Computed values

According to DFT (PBE), a 2D sheet of Fe₂PCl (keeping the Fe₂AsCl lattice) (remark: doubtful) has a work function φ of 5.53 eV.
According to DFT-LDA, a 2D sheet of cerium tritelluride has a work function φ of 4.83 eV.
According to DFT (PBEsol), a 2D sheet of NiBrI (keeping the NiClI lattice) (remark: doubtful) has a work function φ of 4.68 eV.
At the r2SCAN+SOC level, a sheet of TiSTe (remark: doubtful) shows a work function φ of 5.05 eV.
According to PBE+D3(BJ), a 2D sheet of ZnSc₂S₄ (keeping the ZnIn₂S₄ lattice) (remark: doubtful) has a work function φ of 6.71 eV.
According to DFT (PBEsol), a 2D sheet of MoReS₄ has a work function φ of 4.42 eV.
According to AM05, a 2D sheet of titanium diselenide has a work function φ of 5.36 eV.
According to AM05, a 2D sheet of Pt₃Se₄Te₂ (strained +1% along both in-plane axes) (remark: doubtful) has a work function φ of 4.76 eV.